Calculated properties

Crystal; Space group; System; observed; Functional; Remark; Result
CuPt-ordered In2PAs; R3m; (11-20) surface, 10.6 Å film; -; hybrid DFT (HSE06); -; calculated band gap 1.52 eV
Ti2CN; P4/mmm; -; -; MACE-MPA-0 (machine-learned potential); -; volume 9.8 Å³/atom
inverse perovskite Ti3InN; -; -; a = 4.19 Å (perovskite), density = 6.15 g/cm³ (cubic, X-ray density); DFT-PBEsol; -; "lattice constant a 4.150 Å; density 6.331 g/cm³; mean distance to the nearest neighbour 2.247 Å; mean distance from Ti to its 2 nearest neighbours 2.075 Å"
gallium oxide; -; slab model of the (100) surface, slab thickness of about 12 Å; -; HSE06@PBE; -; ionization energy 8.32 eV
PtCuAl4; I422; neutral Cu vacancy (V_Cu), 24-atom simulation cell, with respect to the elemental phases; -; BLYP; doubtful: it includes the strain energy of another functional's geometry; defect formation energy 0.36 eV
BiSbTeSe2; -; ultrathin sheet; -; hybrid DFT (HSE06); -; calculated band gap 0.99 eV
Sc3TaO7; C222_1; -; -; DFT-PBEsol; -; energy of formation -3.37 eV/atom
Tl2VCS (11-20); P-6m2; 3.4 Å thick film; -; r2SCAN+rVV10; -; calculated band gap 0.62 eV
aluminum thiophosphate (100); I-4; 11.1 Å thick film; -; DFT-PBEsol; -; ionization energy 6.46 eV
MgAlB4; Immm; -; -; r2SCAN+D3(BJ); doubtful: it includes the strain energy of another functional's geometry; energy of formation -0.18 eV/atom
Cd3Zn2S3Se2; Cm; neutral Se vacancy (V_Se) (next to 3 Cd and 1 Zn), 30-atom supercell; -; DFT-PBEsol; -; "calculated widest gap near the Fermi level 1.081 eV; calculated gap between filled and empty levels 1.081 eV"
Nb8CN5; C222; -; -; DFT-PBEsol; doubtful: it includes the strain energy of another functional's geometry; energy of formation -1.10 eV/atom
ordered WSe0.5Te1.5; Pm; Bi dopant on a Te site (Bi_Te) (site 1 of 6), 1 in every 12 substituted; -; r2SCAN+rVV10; doubtful: it includes the strain energy of another functional's geometry; substitution energy 1.11 eV
HfZrO4; Cmmm; (010) surface, 6.9 Å film; -; DFT-PBE; -; "mean distance to the nearest neighbour 2.004 Å; distance between the film's outermost nuclei 6.390 Å; shortest distance between two atoms 1.921 Å"
TaNb2C3; P-3m1; W dopant on a Nb site (W_Nb), 1 in every 8 substituted; -; DFT-PBEsol; -; density of states within about 0.4 eV of the Fermi level 0.338 states/eV per atom
VTeSe; P3m1; -; -; PBE+D3(BJ); -; "lattice constant a 3.442 Å; lattice constant c 6.184 Å; density 6.740 g/cm³; mean distance to the nearest neighbour 2.542 Å; mean spacing of the layers 6.184 Å"
Li4CuCoO4; P2/m; neutral Cu-on-Co antisite, 40-atom cell; -; DFT-PBE; doubtful; net spin moment of the cell 8.001 μB
Al2GaNP2 (11-20); P3m1; 3.6 Å thick film; -; DFT-PBE; -; electron affinity 3.70 eV
wurtzite zinc oxide (10-10); -; 5.6 Å thick film; electron affinity = 4.6 eV (single crystal, (10-10) face, sputtered and annealed, extrapolated to time zero after annealing, ARUPS); DFT-PBEsol; -; electron affinity 4.60 eV
rock salt titanium carbide (110); Fm-3m; 9.1 Å thick film; work function = 3.7 eV ((110) face); DFT-PBE; -; work function 3.79 eV
zinc blende tin carbide; -; neutral Sn vacancy (V_Sn), 32-atom supercell; -; hybrid DFT (HSE06); -; "calculated widest gap near the Fermi level 0.462 eV; calculated gap between filled and empty levels 0.413 eV; largest spin moment on one atom 0.421 μB"
ordered Ga0.6In0.4Sb (11-20); R3m; 4.4 Å thick film; -; DFT (LDA); -; ionization energy 4.92 eV
ordered Ge1.5Si1.5N4; Cc; -; -; MACE-MPA-0 (machine-learned potential); -; bulk modulus 183 GPa
ordered In0.5Ga0.5Se; P-6m2; Pb dopant on an In site (Pb_In), 1 in every 8 substituted; -; DFT-PBEsol; doubtful: the moment doesn't fit the electron count, so bands are partly filled on this k-mesh; "net spin moment of the cell 0.716 μB; largest spin moment on one atom 0.105 μB"
Mo3ReS8; Pmm2; -; -; DFT (LDA); -; density of states within about 0.4 eV of the Fermi level 0.239 states/eV per atom
scandium aluminate (100); C2/m; 18.5 Å thick film; -; SevenNet-l3i5 (machine-learned potential); -; surface energy 0.56 J/m2
Sn2Si4C5Ge; Cm; B substituting for Si (site 3 of 4), 25% B; -; DFT-PBE; doubtful; density of states within about 0.4 eV of the Fermi level 0.064 states/eV per atom
spinel cadmium chromite; -; -; -; PBE0; -; "calculated widest gap near the Fermi level 4.715 eV; calculated gap between filled and empty levels 4.715 eV; largest spin moment on one atom 2.943 μB"
OsSe2; Pa-3; S substituting for Se, 1 in 16; -; DFT-PBEsol; doubtful; density of states within about 0.4 eV of the Fermi level 0.083 states/eV per atom
orthorhombic barium chloride (010); Pnma; 4.7 Å thick film; -; PBE0@PBE; -; electron affinity 1.30 eV
CaC2-type LuC2; I4/mmm; (100) surface, 8.8 Å film; -; DFT (r2SCAN); -; work function 3.29 eV
Bi2SeTe2; R3m; ultrathin sheet, 2 layers thick; -; rev-vdW-DF2; -; "mean distance to the nearest neighbour 3.039 Å; height between the outermost atoms 17.47 Å; mean spacing of the layers 10.04 Å"